When PtHfSe2Te2 (space group Pm) is calculated with HSE06+D3(BJ), the density of states within about 0.2 eV of the Fermi level is 0.067 states/eV per atom.
We ran PBEsol on NiNa2O2 (space group R-3m) (fixed Ag2NiO2 cell) and found that its mean distance to the nearest neighbour is 2.062 Å and its mean distance from the Na site to its 12 nearest neighbours is 2.743 Å.
We ran r²SCAN+SOC on Sn3Cu2 (space group P-3m1) and found that its density of states within about 0.2 eV of the Fermi level is 0.383 states/eV per atom.
We ran MACE-MPA-0 (machine-learned potential) on AuPtW (space group P4/nmm) and found that its lowest optical phonon at the zone centre (negative if imaginary) is 28.32 cm⁻¹.